Simulation summary

| Compound | Space group | Case | Method | Result |
|---|---|---|---|---|
| CaAl2As2O7 | R32 | (0001) surface, ending in half a plane of Ca over 3 O | r²SCAN | outward relaxation of surface Ca atoms relative to the slab center -0.86 Å |
| A15 Nb3Ir | - | (111) slab, a half layer of Ir termination above 3 Nb | r²SCAN | outward relaxation of surface Ir atoms relative to the slab center -0.42 Å |
| C10H12Br4N2Pb | #12 | (110) slab, PbBr2 termination above 2 H | r²SCAN+rVV10 | outward relaxation of surface Pb atoms relative to the slab center -0.20 Å |
| Mg2VN3 | #15 | (110) slab, Mg termination above N and Mg | r²SCAN | outward relaxation of surface Mg atoms relative to the slab center -0.17 Å |
| LaRh2Ge2 | #139 | (001) slab, a half layer of La termination above Ge | r²SCAN | outward relaxation of surface La atoms relative to the slab center -0.47 Å |
| Zn2SeS | #115 | (112) slab, Zn2SeS termination above Zn2SeS | r²SCAN | outward relaxation of surface Zn atoms relative to the slab center -0.46 Å; outward relaxation of surface Se atoms relative to the slab center 0.22 Å; outward relaxation of surface S atoms relative to the slab center 0.06 Å |
| RbSb2 | #12 | (100) slab, Rb termination above Sb | r²SCAN+rVV10 | outward relaxation of surface Rb atoms relative to the slab center -0.25 Å |
| YbAg | #221 | (111) slab, a half layer of Ag termination above Yb | r²SCAN | outward relaxation of surface Ag atoms relative to the slab center -0.36 Å |
| Bi3GaS6 | #36 | (010) slab, 2 S termination above S and 3 Bi | r²SCAN+rVV10 | outward relaxation of surface S atoms relative to the slab center 0.24 Å |
| antiperovskite La3InO | Pm-3m | (110) surface, ending in half a plane of La over LaInO | r²SCAN+rVV10 | outward relaxation of surface La atoms relative to the slab center -0.16 Å |
| Gd2B4O9 | #2 | (10-1) slab, BO termination above O | r²SCAN | outward relaxation of surface O atoms relative to the slab center -0.01 Å; outward relaxation of surface B atoms relative to the slab center -0.31 Å |
| NaY3SiS7 | #173 | (11-20) slab, a half layer of Na2Si2S2 termination above 2 S | r²SCAN | outward relaxation of surface Si atoms relative to the slab center -1.05 Å; outward relaxation of surface S atoms relative to the slab center -0.15 Å; outward relaxation of surface Na atoms relative to the slab center 0.35 Å |